Compound & Space group & System & Method & Result \\
\hline
Cd2Zn4SeS5 & P1, no. 1 & +2% uniaxial strain along [001] & PBEsol+D3 & strain energy E_s 1.839 meV/atom; stress along the uniaxial loading direction (positive for tension) 1.466 GPa \\
titanite-type CaGe2O5 & C2/c & -2% uniaxial strain along [010] & r²SCAN & strain energy E_s 3.748 meV/atom; stress along the uniaxial loading direction (positive for tension) -5.266 GPa \\
rock-salt ZnO & Fm-3m & +1.5% uniaxial strain along [001] & GGA-PBEsol & strain energy E_s 0.717 meV/atom; stress along the uniaxial loading direction (positive for tension) 2.017 GPa \\
wakefieldite (yttrium orthovanadate) & - & -3% biaxial strain in the (001) plane & PBEsol+U & strain energy E_s 20.35 meV/atom; average in-plane stress (tensile positive) -8.697 GPa \\
Hf2NbV5S12 & P1, no. 1 & +3.6% biaxial strain in the (001) plane & r²SCAN & strain energy E_s 18.75 meV/atom; average in-plane stress (tensile positive) 3.804 GPa \\
wurtzite gallium nitride & - & +2.4% uniaxial strain along [1-100] & r²SCAN & strain energy E_s 5.909 meV/atom; stress along the uniaxial loading direction (positive for tension) 7.147 GPa \\
InAl3AsSb3 & Cm, no. 8 & +2% biaxial strain in the (001) plane & r²SCAN & strain energy E_s 7.125 meV/atom; average in-plane stress (tensile positive) 1.927 GPa \\
TiIrZnAl & F-43m, no. 216 & -3% uniaxial strain along [111] & GGA-PBEsol & strain energy E_s 13.42 meV/atom; stress along the uniaxial loading direction (positive for tension) -10.25 GPa \\
W3SiGe5 & C2, no. 5 & +3.6% shear strain between [001] and [010] & HISS+SOC & strain energy E_s 7.137 meV/atom; shear stress component 4.501 GPa \\
2H-gallium(II) sulfide & - & -1.5% uniaxial strain along [0001] & DFT-LDA & strain energy E_s 0.672 meV/atom; stress along the uniaxial loading direction (positive for tension) -0.496 GPa \\
ZrTiTe4 & P2/m, no. 10 & -3% uniaxial strain along [001] & DFT-LDA & strain energy E_s 6.352 meV/atom; stress along the uniaxial loading direction (positive for tension) -2.452 GPa \\
LiVCoAl & F-43m & +2.4% biaxial strain in the (001) plane & GGA-PBEsol & strain energy E_s 11.28 meV/atom; average in-plane stress (tensile positive) 6.300 GPa \\